According to rev-vdW-DF2, MoO2F2 adsorbed on Mo(110) (remark: this method missed its lab check on binding energies) has a harmonic-oscillator adsorption free energy at 10 Pa, 200 °C of -2.68 eV, a harmonic-oscillator adsorption free energy at 10 Pa, 300 °C of -2.41 eV and a harmonic-oscillator adsorption free energy at 10 Pa, 400 °C of -2.13 eV.